Compound & Space group & System & Functional & Result & lab value \\
\hline
Ni$_{2}$PtCo$_{3}$Fe$_{4}$ & P4mm & - & SOGGA & density of states within about 0.2 eV of the Fermi level 0.895 states/eV per atom; spin polarisation near the Fermi level -59.95 %; largest spin moment on one atom 2.759 μB & - \\
Pt$_{2}$ScY(1 1 0) surface & Fm-3m & 7.1 Å thin film & DFT-r2SCAN & density of states within about 0.2 eV of the Fermi level 0.659 states/eV per atom & - \\
ZrScP$_{2}$ & P4/mmm & - & DFT-HSE06 & density of states within about 0.2 eV of the Fermi level 0.283 states/eV per atom; mean Fermi velocity 8.577 10⁵ m/s & - \\
TiHf$_{2}$Se$_{2}$Te$_{4}$ & C2/m & free-standing 2D crystal, layer count 2 & DFT (LDA) & density of states within about 0.2 eV of the Fermi level 0.283 states/eV per atom & - \\
Al$_{5}$CuPtCo & - & (110)-cut slab, thickness ≈ 8 Å & DFT (LDA) & density of states within about 0.2 eV of the Fermi level 0.451 states/eV per atom; largest spin moment on one atom 0.000 μB & - \\
Sn$_{4}$AgSb$_{5}$ & I4/mmm & - & SOGGA & density of states within about 0.2 eV of the Fermi level 0.534 states/eV per atom & - \\
γ-FeLiO$_{2}$ & - & - & DFT-r2SCAN & density of states within about 0.2 eV of the Fermi level 0.086 states/eV per atom; spin polarisation near the Fermi level -4.20 %; largest spin moment on one atom 4.137 μB & ordered moment 4.5 μB (tetragonal, for Fe, 77 K) \\
Hf$_{2}$MgC(11-20) surface & R-3m & 6.5 Å thin film & TM & density of states within about 0.2 eV of the Fermi level 0.863 states/eV per atom & - \\